Calculated properties

r2SCAN+rVV10 gives one Xe atom in amorphous SiBCN with 8 at.% H (Si28B24N54C8H10 model) (static structure, most stable location in one simulation box, center-to-nearest-atom distance in undisturbed glass: 2.94 Å, shortest contact: Xe···H 2.95 Å) (remark: the glass is a bond-switching model) a Bader charge of Xe of 0.02 e, a largest displacement of an atom of the glass of 1.49 Å and a strain energy of the glass of -0.03 eV.